Simulation summary

Mo3ReS5Se3 (Pm) was studied in r²SCAN+rVV10 (remark: doubtful: it includes the strain energy of another functional's geometry), where its formation energy equals -0.8 eV/atom.
Within PBE, trigonal MoReS3Te (P3m1) (remark: doubtful: it includes the strain energy of another functional's geometry) is found to have a formation energy of -0.4 eV/atom.
Within MACE-MPA-0 (machine-learned potential), hexagonal PdCo2 (P-6m2) is found to have a formation energy of 0.1 eV/atom.
trigonal Pb3C2Ge (P3m1) was studied in PBE+D3(BJ), where its formation energy equals 1.2 eV/atom.
Within PBE+D3, beta-Sb2Te3 (C2/m) (remark: doubtful: it includes the strain energy of another functional's geometry) is found to have a formation energy of -0.1 eV/atom. Experimentally, Sb2Te3 (trigonal, R-3m) has a formation enthalpy of -57 kJ/mol.
Within PBE, La2FeGaO6 (R-3) (remark: not the ground state) is found to have a formation energy of -2.5 eV/atom.
monoclinic Ge3Si3P8 (C2) was studied in PBEsol, where its formation energy equals 0.1 eV/atom.
Within vdW-DF2, rutile NbO2 is found to have a formation energy of -2.8 eV/atom. In experiments on NbO2 (P42/mnm), the formation enthalpy is -797 kJ/mol (rutile type).
orthorhombic Al3PAs2 (Imm2) was studied in TPSS, where its formation energy equals -0.5 eV/atom.
trigonal In2AlGaP4 (P3m1) was studied in PBE+D3(BJ) (remark: doubtful: it includes the strain energy of another functional's geometry), where its formation energy equals -0.3 eV/atom.
Within MACE-MPA-0 (machine-learned potential), orthorhombic Ca2ScTaO6 (Amm2) is found to have a formation energy of -3.2 eV/atom.
Within PW91, orthorhombic TiWAl4 (Amm2) is found to have a formation energy of -0.2 eV/atom.
rhombohedral Zn3Al2O6 (R3m) was studied in SevenNet-l3i5 (machine-learned potential), where its formation energy equals -2.1 eV/atom.
monoclinic Ho3Fe2Ga9 (C2/m) was studied in PBE, where its formation energy equals -0.5 eV/atom.
monoclinic Mg3B2CrO8 (Pc) was studied in PBE+U, where its formation energy equals -2.8 eV/atom.
Within PET-MAD-S 1.6 (machine-learned potential), an atomically thin sheet of In2SeS is found to have a formation energy of -0.7 eV/atom.
rhombohedral CsRbH2 (R-3m) was studied in PBEsol, where its formation energy equals -0.2 eV/atom.
Within LDA, monoclinic WMo3S6Se2 (Cm) (remark: doubtful: it includes the strain energy of another functional's geometry) is found to have a formation energy of -1.0 eV/atom.
Within MS2, tetragonal Cs2PdI6 (I4/mmm) (remark: doubtful: it includes the strain energy of another functional's geometry) is found to have a formation energy of -1.0 eV/atom.
Ba2FeTaO6 (P4/mmm) was studied in revPBE (remark: not the ground state; doubtful: it includes the strain energy of another functional's geometry), where its formation energy equals -2.5 eV/atom.
Within rVV10, rutile-type ZrO2 (P4_2/mnm) (remark: doubtful: it includes the strain energy of another functional's geometry) is found to have a formation energy of -3.6 eV/atom. In the lab, ZrO2 (monoclinic, P21/c) shows a formation enthalpy of -261.5 kcal/mol (298 K).
orthorhombic ZnSe2O5 (Pbcn) was studied in MACE-MPA-0 (machine-learned potential), where its formation energy equals -1.1 eV/atom. In the lab, it shows a formation enthalpy of -888.3 kJ/mol (single crystal, 298.15 K, solution calorimetry).
orthorhombic Sn2CGe (Pmn2_1) was studied in TPSS (remark: doubtful: it includes the strain energy of another functional's geometry), where its formation energy equals 0.5 eV/atom.
Within PBE, orthorhombic Zr3Mn2Ni6 (Pmmn) is found to have a formation energy of -0.3 eV/atom.